DFT results

PBEsol gives CaEuGeAs2 (space group Cm) a V/N of 24.0 Å³/atom.
r2SCAN gives the Va_Te (q = 0) defect in MgPd7Te2 (space group I4/mmm, no. 139) (30-atom host supercell) an electronic DOS in a window of about ±0.4 eV centered on the Fermi energy of 0.472 states/eV per atom.
SevenNet-0 (machine-learned potential) predicts that Ti2SnO6 (space group P-31m, no. 162) has a C44 of 103.5 GPa, a ν_VRH of 0.301, a longitudinal sound velocity v_l (polycrystalline) of 7.741 km/s, a polycrystalline shear wave velocity of 4.130 km/s and a θ_D^el of 616.3 K.
HSEsol gives the (110) facet of FeAlO4 (space group I41md, no. 109) (t_film = 8.7 Å) (remark: not the ground state) an E_vac − E_VBM of 8.70 eV.
r2SCAN predicts that the (100) facet of Ca2Ir2In (space group P4/mbm, no. 127) (t_film = 13.7 Å) has an average nearest-neighbor distance of 2.696 Å, a slab thickness d between the centres of the outermost atoms of 12.98 Å and a shortest nearest-neighbor distance of 2.404 Å.
r2SCAN gives the Va_Ge (q = 0) defect (site 2 of 2) in ordered Sn0.5Ge0.2Si0.3 (space group Imm2, no. 44) (30-atom host supercell) an electronic DOS in a window of about ±0.4 eV centered on the Fermi energy of 0.220 states/eV per atom.
PBEsol gives AgAuIn2Te8 (space group P-1, no. 2) (remark: doubtful: the cell and its end members may not have kept one structure) an energy relative to the composition-weighted average of AuInTe4 and AgInTe4 in their C2/m forms of -4.813 meV/atom.
HSE06 gives Rb2GeClI2Br (space group Immm, no. 71) a calculated band gap of 1.85 eV.
PBEsol predicts that CaMgPt2Al2 (space group P-3m1, no. 164) has a C33 of 74.30 GPa, a C44 of 32.09 GPa, a ν_VRH of 0.293, a longitudinal sound velocity v_l (polycrystalline) of 4.147 km/s, a polycrystalline shear wave velocity of 2.244 km/s and a θ_D^el of 281.6 K.
HLE16 predicts that ordered Mg0.25Hg0.5Zn0.25Te (space group R3m, no. 160) has a hole conductivity effective mass (directional harmonic mean) of 0.204 m_e.
r2SCAN gives the (010) facet of Ga3Al2N2P3 (space group Cm, no. 8) (t_film = 5.3 Å) an EA of 4.46 eV.
HSE06 gives the (100) facet of Cs2PtF4Cl2 (space group I4/mmm, no. 139) (t_film = 7.0 Å) an EA of 3.92 eV.